Computed values

* ordered VSe₁.₅Te₀.₅, sheet, in the Mo₂Se₃Te lattice: PBEsol net spin moment 0.3 Bohr magnetons per atom
* CdNiTiTe4, sheet: PBE net spin moment 0.0 Bohr magnetons per atom
* iron copper iridium selenide (FeCuIr₄Se₈) (F-43m, no. 216): LDA (remark: not the ground state) net spin moment 0.3 Bohr magnetons per atom
* cobalt zinc oxide (CoZn₂O₃) (Cmc2₁, no. 36), FM: revTPSS net spin moment 0.5 Bohr magnetons per atom
* Co1 Ge1 Ni1 Si1 (Pmm2, no. 25), +2.4% (010) biaxial strain, out-of-plane dimension fixed: WC net spin moment 0.1 Bohr magnetons per atom
* MnGa2S4 (I-4): PW91 net spin moment 0.7 Bohr magnetons per atom
* magnesium cadmium cobalt oxide (MgCd₂CoO₄) (Cm, no. 8), under uniaxial strain of -4.5% in the [001] direction: HSEsol net spin moment 0.0 Bohr magnetons per atom
* manganese(II) telluride (P6₃/mmc, no. 194), +3.6% isotropic strain within the (0001) plane: PBEsol net spin moment 0.0 Bohr magnetons per atom
* copper manganese bismuth telluride (CuMn₂BiTe₄) (Cm, no. 8), +4.5% (010) biaxial strain, out-of-plane dimension fixed: PBE net spin moment 1.2 Bohr magnetons per atom
* Cr1 Ge1 Mn1 P1 (Cm, no. 8), under uniaxial strain of -3% in the [100] direction: LDA (remark: doubtful) net spin moment 0.0 Bohr magnetons per atom
* yttrium ruthenium tin silicide (YRu₃SnSi) (P-6m2, no. 187), +3.6% isotropic strain within the (0001) plane: PBE+SOC net spin moment 0.0 Bohr magnetons per atom
* yttrium ruthenium manganese oxide (Y₂RuMnO₆) (Fm-3m, no. 225): LDA net spin moment 0.4 Bohr magnetons per atom